Cs$_2$Cd$_2$SSe$_2$ [C2/m] / PET-OMAD-S (machine-learned potential) / K$_0$ 21 GPa
BaAuAs [P-6m2] / DFT-PBEsol / K$_0$ 60 GPa
VMnFeSn [F-43m] / DFT-HSE06 / K$_0$ 231 GPa
MgScAlS$_4$ [Imma] / DFT-PBEsol / K$_0$ 83 GPa
NaLi$_2$As [Fm-3m] / vdW-DF-cx / K$_0$ 31 GPa
TiNbCo$_6$ [P4/mmm] / SevenNet-0 (machine-learned potential) / K$_0$ 194 GPa
SrZnSn$_3$ [I4mm] / PET-OMAD-S (machine-learned potential) / K$_0$ 46 GPa
Cd$_2$AlNO$_2$ [Cmc2$_1$] / SevenNet-l3i5 (machine-learned potential) / K$_0$ 119 GPa
Ca$_4$N$_2$HBr [R-3m] / DFT-PBEsol / K$_0$ 58 GPa
ordered Hf$_{0.5}$Zr$_{0.5}$SeTe [P-3m1] / optB88-vdW / K$_0$ 31 GPa
CsCdAs [P4/nmm] / PET-MAD-S 1.6 (machine-learned potential) / K$_0$ 20 GPa
LaPd$_4$Pt [Cmmm] / PET-OMat-S (machine-learned potential) / K$_0$ 131 GPa
trilithium antimonide [Immm] / DFT-PBEsol / K$_0$ 34 GPa
ordered Sn$_{0.5}$Ge$_{0.5}$Se$_{0.5}$Te$_{0.5}$ [P4mm] / SOGGA11 / K$_0$ 53 GPa
CuGa$_7$ [Fm-3m] / DFT-HSE06 / K$_0$ 62 GPa
Zr2SnS5Te [P1] / PET-MAD-S 1.6+D3(BJ) (machine-learned potential) / K$_0$ 31 GPa
YAgGa2Al [I-4m2] / PET-OMat-S (machine-learned potential) / K$_0$ 80 GPa
ordered Si$_{0.5}$Ge$_{0.5}$SSe [Imma] / DFT (LDA) / K$_0$ 22 GPa
Ca$_2$Ag$_3$Ga [Cm] / DFT-PBEsol / K$_0$ 59 GPa
CuInSn [P6$_3$mc] / PET-OMat-S (machine-learned potential) / K$_0$ 52 GPa
VCr$_3$SeS$_5$ [P1] / DFT-PBEsol (remark: not the ground state) / K$_0$ 75 GPa
Ag$_2$MgGeTe$_4$ [I-4] / PET-MAD-S 1.6 (machine-learned potential) / K$_0$ 42 GPa
Mg$_4$BiAsN$_6$ [Cm] / PET-OMat-S+D3(BJ) (machine-learned potential) / K$_0$ 119 GPa
Ga7P2As5 [R3m] / DFT-PBEsol / K$_0$ 73 GPa